Calculated properties

Formula  Symmetry  Functional  Result
Si5C3Ge2  Imm2  AM05  density of electronic states g(E) within roughly 0.4 eV on either side of the Fermi level 0.167 states/eV per atom
Cu10CoNi  I4/mmm  PBEsol  density of electronic states g(E) within roughly 0.4 eV on either side of the Fermi level 0.615 states/eV per atom; spin polarisation in the vicinity of the Fermi level -46.74 %; G_VRH 61.64 GPa; Young's modulus (Voigt–Reuss–Hill average) 165.7 GPa; elastic stiffness coefficient c11 219.4 GPa; elastic stiffness coefficient c12 154.9 GPa
TiW5Al2C4  P3m1  optB88-vdW  density of electronic states g(E) within roughly 0.4 eV on either side of the Fermi level 0.608 states/eV per atom
Zr4LiAg  P4/mmm  r2SCAN  density of electronic states g(E) within roughly 0.4 eV on either side of the Fermi level 0.764 states/eV per atom; largest normal-mode wavenumber at the simulation cell's Brillouin-zone center 375.2 1/cm
Pd3Ge  I4/mcm  r2SCAN  density of electronic states g(E) within roughly 0.4 eV on either side of the Fermi level 0.305 states/eV per atom
Ti3MoCuNi  I4/mmm  AM05  density of electronic states g(E) within roughly 0.4 eV on either side of the Fermi level 1.126 states/eV per atom
Ti2Nb4Ni5Ru  I4mm  r2SCAN  density of electronic states g(E) within roughly 0.4 eV on either side of the Fermi level 0.874 states/eV per atom; largest normal-mode wavenumber at the simulation cell's Brillouin-zone center 344.5 1/cm
ZrMo2N3  P-6m2  HSE06  density of electronic states g(E) within roughly 0.4 eV on either side of the Fermi level 0.317 states/eV per atom